Computed values

Ba2CaSnSe4 [P2/m] | r2SCAN+rVV10 | K_0 47 GPa
ZrPd4Pt3 [Immm] | r2SCAN | 450 nm reflectance 57 % | 550 nm reflectance 67 % | 633 nm reflectance 67 % | 650 nm reflectance 66 %
orthorhombic Ba2ReH7 [Fmm2] | r2SCAN | computed minimum direct band gap with spin-orbit coupling 1.89 eV
tetragonal Ta4Rh5As5 [I-4] | r2SCAN | V/N 18.5 Å³ per atom